Computed values

CaLaAlO4 in I4mm, gap: HSE06
functional: the Bethe-Salpeter equation (on r2SCAN's bands, from HSE06's gap)
first optically allowed excitonic transition energy (using the HSE06 bandgap): 4.44 eV